{"formula": "the reaction MoO(NH2)* → MoO* + NH2* on Mo/N-terminated β-Mo2N(001)", "xc": "harmonic transition-state theory on RPBE//rev-vdW-DF2", "log10(kf/s⁻¹) at 200 °C": -1.2, "log10(kf/s⁻¹) at 300 °C": 1.3, "log10(kf/s⁻¹) at 400 °C": 3.0, "log10 of the site-normalized backward rate constant in s⁻¹ at unit coverages, 300 °C": 11.8}
{"formula": "the reaction Ru(tmm)(CO)2* → Ru(tmm)(CO)* + CO* on Ru(10-15)", "case": "tmm: trimethylenemethane", "xc": "harmonic transition-state theory on rev-vdW-DF2", "remark": "this method missed its lab check on barriers", "log10(kf/s⁻¹) at 200 °C": 11.4, "log10(kf/s⁻¹) at 300 °C": 11.8, "log10(kf/s⁻¹) at 400 °C": 12.0, "log10 of the site-normalized backward rate constant in s⁻¹ at unit coverages, 300 °C": 9.2}
{"formula": "dissociation of adsorbed cyclo[CCHCH(O)CHCHCH] into cyclo[CCCH(O)CHCHCH]* and H* on Rh(211)", "xc": "harmonic transition-state theory on rev-vdW-DF2", "remark": "this method missed its lab check on barriers", "log10(kf/s⁻¹) at 200 °C": 11.4, "log10(kf/s⁻¹) at 300 °C": 11.7, "log10(kf/s⁻¹) at 400 °C": 12.0, "log10 of the site-normalized backward rate constant in s⁻¹ at unit coverages, 300 °C": 7.1}
{"formula": "reaction cyclo[CCHCHCHCHCH]* → CHCHCHCHCCH* on N/Ti-terminated TiN(100)", "xc": "harmonic transition-state theory on r2SCAN+rVV10//rev-vdW-DF2", "remark": "the same calculation in rev-vdW-DF2 missed its lab check on barriers", "log10(kf/s⁻¹) at 200 °C": -15.0, "log10(kf/s⁻¹) at 300 °C": -10.1, "log10(kf/s⁻¹) at 400 °C": -6.7, "decadic logarithm of the backward rate coefficient in s⁻¹ at 300 °C": 6.2}
{"formula": "reaction Co(Cp)* → Co* + (Cp)* on Si-terminated CoSi2(111)", "xc": "harmonic transition-state theory on optB88-vdW//rev-vdW-DF2", "remark": "the same calculation in rev-vdW-DF2 missed its lab check on barriers", "log10(kf/s⁻¹) at 200 °C": -0.6, "log10(kf/s⁻¹) at 300 °C": 1.7, "log10(kf/s⁻¹) at 400 °C": 3.4, "log10 of the site-normalized backward rate constant in s⁻¹ at unit coverages, 300 °C": 11.5}
{"formula": "splitting of SiCl2CH3* into CH3* + SiCl2* on the mixed nickel/silicon-terminated NiSi(111) surface", "xc": "harmonic transition-state theory on RPBE//rev-vdW-DF2", "log10(kf/s⁻¹) at 200 °C": 1.2, "log10(kf/s⁻¹) at 300 °C": 3.2, "log10(kf/s⁻¹) at 400 °C": 4.6, "log10 of the site-normalized backward rate constant in s⁻¹ at unit coverages, 300 °C": -0.6}
{"formula": "the reaction W((CH3)3CN)(N(CH3)2)* → W(N(CH3)2)* + (CH3)3CN* on Si-terminated tetragonal WSi2(112)", "xc": "harmonic transition-state theory on r2SCAN+rVV10//rev-vdW-DF2", "remark": "the same calculation in rev-vdW-DF2 missed its lab check on barriers", "log10(kf/s⁻¹) at 200 °C": -6.1, "log10(kf/s⁻¹) at 300 °C": -2.9, "log10(kf/s⁻¹) at 400 °C": -0.7, "log10 of the site-normalized backward rate constant in s⁻¹ at unit coverages, 300 °C": -1.5}
{"formula": "decomposition of surface-bound Mo(CO)4 to surface-bound Mo(CO)3 and CO on silicon-terminated tetragonal MoSi2(112)", "xc": "harmonic transition-state theory on optB88-vdW//rev-vdW-DF2", "remark": "the same calculation in rev-vdW-DF2 missed its lab check on barriers", "log10(kf/s⁻¹) at 200 °C": 3.5, "log10(kf/s⁻¹) at 300 °C": 5.3, "log10(kf/s⁻¹) at 400 °C": 6.5, "log10 of the site-normalized backward rate constant in s⁻¹ at unit coverages, 300 °C": 1.8}
{"formula": "chlorine transfer from adsorbed Ta(NH2)Cl to the N-terminated ε-TaN(10-11) surface to form adsorbed Ta(NH2)", "xc": "harmonic transition-state theory on optB88-vdW//rev-vdW-DF2", "remark": "the same calculation in rev-vdW-DF2 missed its lab check on barriers", "log10(kf/s⁻¹) at 200 °C": 6.0, "log10(kf/s⁻¹) at 300 °C": 7.1, "log10(kf/s⁻¹) at 400 °C": 7.9, "log10 of the site-normalized backward rate constant in s⁻¹ at unit coverages, 300 °C": 9.4}
{"formula": "reaction Zr(N(CH3)2)3* → Zr(N(CH3)2)2* + N(CH3)2* on Si-terminated ZrSi2(021) (axes c < a < b)", "xc": "harmonic transition-state theory on optB88-vdW//rev-vdW-DF2", "remark": "the same calculation in rev-vdW-DF2 missed its lab check on barriers", "log10(kf/s⁻¹) at 200 °C": 10.5, "log10(kf/s⁻¹) at 300 °C": 10.9, "log10(kf/s⁻¹) at 400 °C": 11.1, "log10 of the site-normalized backward rate constant in s⁻¹ at unit coverages, 300 °C": 4.8}
{"formula": "the reaction CH3CH(CH3)NC* + O* → CH3CH(CH2)NC* + OH* on Ni(111)", "xc": "harmonic transition-state theory on r2SCAN+rVV10//rev-vdW-DF2", "remark": "the same calculation in rev-vdW-DF2 missed its lab check on barriers", "log₁₀(k1/s⁻¹), forward step, per site with θ = 1 for each adsorbed reactant, T = 200 °C": -0.9, "log₁₀(k1/s⁻¹), forward step, per site with θ = 1 for each adsorbed reactant, T = 300 °C": 1.4, "log₁₀(k1/s⁻¹), forward step, per site with θ = 1 for each adsorbed reactant, T = 400 °C": 3.0, "log10 of the site-normalized backward rate constant in s⁻¹ at unit coverages, 300 °C": 4.9}
{"formula": "splitting of surface-bound HF into adsorbed fluorine and hydrogen atoms on Al/Ir-terminated IrAl(110)", "xc": "harmonic transition-state theory on optB88-vdW//rev-vdW-DF2", "remark": "the same calculation in rev-vdW-DF2 missed its lab check on barriers", "log10(kf/s⁻¹) at 200 °C": 12.7, "log10(kf/s⁻¹) at 300 °C": 12.6, "log10(kf/s⁻¹) at 400 °C": 12.5, "log10 of the site-normalized backward rate constant in s⁻¹ at unit coverages, 300 °C": 2.5, "log10 of the reactive sticking coefficient at 300 °C": -0.1}
{"formula": "the reaction CH2C(O)CHC(CH2)O* → CH2C(O)CHC(CH)O* + H* on Mo(111)", "xc": "harmonic transition-state theory on r2SCAN+rVV10//rev-vdW-DF2", "remark": "the same calculation in rev-vdW-DF2 missed its lab check on barriers", "log10(kf/s⁻¹) at 200 °C": 3.5, "log10(kf/s⁻¹) at 300 °C": 5.1, "log10(kf/s⁻¹) at 400 °C": 6.3, "log10 of the site-normalized backward rate constant in s⁻¹ at unit coverages, 300 °C": 4.0}
{"formula": "reaction Cu(Cp)* + O* → Cu* + cyclo[CH(O)CHCHCHCH]* on Cu(111)", "xc": "harmonic transition-state theory on r2SCAN+rVV10//rev-vdW-DF2", "remark": "the same calculation in rev-vdW-DF2 missed its lab check on barriers; the saddle is only one stage's, and another may be higher; DFT didn't follow the whole path", "log₁₀(k1/s⁻¹), forward step, per site with θ = 1 for each adsorbed reactant, T = 200 °C": -1.1, "log₁₀(k1/s⁻¹), forward step, per site with θ = 1 for each adsorbed reactant, T = 300 °C": 1.3, "log₁₀(k1/s⁻¹), forward step, per site with θ = 1 for each adsorbed reactant, T = 400 °C": 3.0, "log10 of the site-normalized backward rate constant in s⁻¹ at unit coverages, 300 °C": 10.1}
{"formula": "Al(C2H5)F2* → AlF2* + C2H5* on Al-terminated γ-TiAl(110)", "xc": "harmonic transition-state theory on RPBE//rev-vdW-DF2", "remark": "no saddle was found on the path", "log10(kf/s⁻¹) at 200 °C": 7.4, "log10(kf/s⁻¹) at 300 °C": 8.5, "log10(kf/s⁻¹) at 400 °C": 9.3, "log10 of the site-normalized backward rate constant in s⁻¹ at unit coverages, 300 °C": 11.6, "log10 of the reactive sticking coefficient at 300 °C": 0.0}
{"formula": "the reaction AlH3* → AlH2* + H* on Al/Sc-terminated Al3Sc(111)", "xc": "harmonic transition-state theory on rev-vdW-DF2", "remark": "this method missed its lab check on barriers", "log10(kf/s⁻¹) at 200 °C": 13.0, "log10(kf/s⁻¹) at 300 °C": 13.0, "log10(kf/s⁻¹) at 400 °C": 13.0, "log10 of the site-normalized backward rate constant in s⁻¹ at unit coverages, 300 °C": 10.0, "log10 of the reactive sticking coefficient at 300 °C": 0.0}
{"formula": "the reaction Nb(Cp)* → Nb(cyclo[CCHCHCHCH])* + H* on Si-terminated NbSi2(10-12)", "xc": "harmonic transition-state theory on RPBE//rev-vdW-DF2", "remark": "the barrier may be too low, as DFT didn't follow the whole path", "log10(kf/s⁻¹) at 200 °C": -4.8, "log10(kf/s⁻¹) at 300 °C": -1.8, "log10(kf/s⁻¹) at 400 °C": 0.3, "log10 of the site-normalized backward rate constant in s⁻¹ at unit coverages, 300 °C": 1.3}
{"formula": "reaction CH2CH* → CH2* + CH* on Si-terminated MnP-type RhSi(011) (axes b < a < c)", "xc": "harmonic transition-state theory on optB88-vdW//rev-vdW-DF2", "remark": "the same calculation in rev-vdW-DF2 missed its lab check on barriers", "log10(kf/s⁻¹) at 200 °C": -5.6, "log10(kf/s⁻¹) at 300 °C": -2.6, "log10(kf/s⁻¹) at 400 °C": -0.5, "log10 of the site-normalized backward rate constant in s⁻¹ at unit coverages, 300 °C": 7.1}
{"formula": "the reaction cyclo[CH2CH2CH2CH2CH2]* → cyclo[CH2CH2CH2CH2CH]* + H* on Si-terminated C54-TiSi2(111)", "xc": "harmonic transition-state theory on RPBE//rev-vdW-DF2", "remark": "the reactant is unbound in this method, so this means little", "log10(kf/s⁻¹) at 200 °C": -5.8, "log10(kf/s⁻¹) at 300 °C": -2.8, "log10(kf/s⁻¹) at 400 °C": -0.7}
{"formula": "reaction Ir(cod)* + O* → Ir(cyclo[CCH2CH2CHCHCH2CH2CH])* + OH* on Ir(211)", "case": "cod: 1,5-cyclooctadiene", "xc": "harmonic transition-state theory on rev-vdW-DF2", "remark": "this method missed its lab check on barriers", "log₁₀(k1/s⁻¹), forward step, per site with θ = 1 for each adsorbed reactant, T = 200 °C": 2.0, "log₁₀(k1/s⁻¹), forward step, per site with θ = 1 for each adsorbed reactant, T = 300 °C": 3.9, "log₁₀(k1/s⁻¹), forward step, per site with θ = 1 for each adsorbed reactant, T = 400 °C": 5.3, "log10 of the site-normalized backward rate constant in s⁻¹ at unit coverages, 300 °C": 1.3}
{"formula": "reaction Ni(cyclo[CCHCHCHCH])* → Ni* + cyclo[CCHCHCHCH]* on Ni-terminated δ-Ni2Si(100) (axes b < a < c)", "xc": "harmonic transition-state theory on optB88-vdW//rev-vdW-DF2", "remark": "the same calculation in rev-vdW-DF2 missed its lab check on barriers; the saddle has no imaginary mode on a rigid slab", "log10(kf/s⁻¹) at 200 °C": 5.4, "log10(kf/s⁻¹) at 300 °C": 6.7, "log10(kf/s⁻¹) at 400 °C": 7.5, "log10 of the site-normalized backward rate constant in s⁻¹ at unit coverages, 300 °C": 10.2}
{"formula": "W(110) surface reaction cyclo[CH2CH2CHCHCH]* → HCp* + H* (HCp = cyclopentadiene)", "xc": "harmonic transition-state theory on r2SCAN+rVV10//rev-vdW-DF2", "remark": "the same calculation in rev-vdW-DF2 missed its lab check on barriers", "log10(kf/s⁻¹) at 200 °C": 12.0, "log10(kf/s⁻¹) at 300 °C": 12.2, "log10(kf/s⁻¹) at 400 °C": 12.3, "log10 of the site-normalized backward rate constant in s⁻¹ at unit coverages, 300 °C": 5.3}
{"formula": "CH2NH2* → CH2* + NH2* on Si-terminated PtSi(011) (b < a < c)", "xc": "harmonic transition-state theory on optB88-vdW//rev-vdW-DF2", "remark": "the same calculation in rev-vdW-DF2 missed its lab check on barriers", "log10(kf/s⁻¹) at 200 °C": 7.0, "log10(kf/s⁻¹) at 300 °C": 8.2, "log10(kf/s⁻¹) at 400 °C": 9.0, "log10 of the site-normalized backward rate constant in s⁻¹ at unit coverages, 300 °C": 2.4}
{"formula": "Langmuir–Hinshelwood step H2O* + O* → 2 OH* on the Si termination of TaSi2(10-12)", "xc": "harmonic transition-state theory on rev-vdW-DF2", "remark": "this method missed its lab check on barriers; the surface itself rearranges", "log₁₀(k1/s⁻¹), forward step, per site with θ = 1 for each adsorbed reactant, T = 200 °C": 11.3, "log₁₀(k1/s⁻¹), forward step, per site with θ = 1 for each adsorbed reactant, T = 300 °C": 11.3, "log₁₀(k1/s⁻¹), forward step, per site with θ = 1 for each adsorbed reactant, T = 400 °C": 11.3}